First-principles data

Ba2GeTe3 (P-3m1)
functional: rVV10
remark: doubtful: it includes the strain energy of another functional's geometry
enthalpy of formation: -1.16 eV atom⁻¹

Ni4Ti3Ge2Si2 (Immm)
functional: PBEsol
enthalpy of formation: -0.77 eV atom⁻¹

GaFeLa2C (P4/mmm)
functional: r2SCAN+rVV10
enthalpy of formation: -0.28 eV atom⁻¹

Al5InP2As4 (Cm)
functional: PBEsol
enthalpy of formation: -0.42 eV atom⁻¹

InNaAsH (P63mc)
functional: AM05
remark: doubtful: it includes the strain energy of another functional's geometry
enthalpy of formation: -0.26 eV atom⁻¹

SnCdBr6 (P-3)
functional: LAK
remark: doubtful: it includes the strain energy of another functional's geometry
enthalpy of formation: -0.99 eV atom⁻¹

Bi2InSe4 (R-3m)
functional: HSE06
remark: doubtful: it includes the strain energy of another functional's geometry
enthalpy of formation: -0.37 eV atom⁻¹

Pb4BeSSe4 (I4/m)
functional: r2SCAN
enthalpy of formation: -0.55 eV atom⁻¹

Hf4Cd3MgN8 (C2)
functional: revTPSS
remark: doubtful: it includes the strain energy of another functional's geometry
enthalpy of formation: -0.85 eV atom⁻¹

Pt6V2B (Fm-3m)
functional: SevenNet-l3i5 (machine-learned potential)
enthalpy of formation: -0.32 eV atom⁻¹

ZnHgMg2SeTe3 (P1)
functional: PET-OMat-S (machine-learned potential)
enthalpy of formation: -0.65 eV atom⁻¹

Al4AsSb3 (I-42m)
functional: PET-OMat-S (machine-learned potential)
enthalpy of formation: -0.22 eV atom⁻¹